formula  system  theory  remark  result
SiO2 in a low-density amorphous state  one Cl2 molecule, site of lowest insertion energy in one supercell, nearest atom of the unperturbed glass 3.52 Å from its center, tightest contact Cl–O 2.91 Å  r²SCAN+rVV10  not checked against measurements; the glass is a bond-switching model  insertion energy (from the gas phase, negative when bound) -0.52 eV; zero-point energy (ZPE) contribution to the energy of solution 0.02 eV
a-InGaZnO4 model prepared by cooling at 3 K/ps  O atom (neighbours Ga at 1.82 Å (which has 3 O), Ga at 1.85 Å (4 O), In at 2.35 Å (5 O); 2.39 Å from the defect) at an O vacancy holding one H (charge 0; as H on metal; the missing O was bonded to 2 In, 1 Ga and 1 Zn; nearest metals Zn at 1.9 Å, Ga at 1.9 Å, In at 2.0 Å, In at 2.4 Å and Zn at 3.2 Å)  LAK on r²SCAN geometries  a learned potential made the glass; it may ionize in a larger cell; this form is never the stable one in HSE06  s-orbital spin population in the atom's PAW sphere 0.003 electrons; on-site p spin magnetisation within the PAW radius 0.051 electrons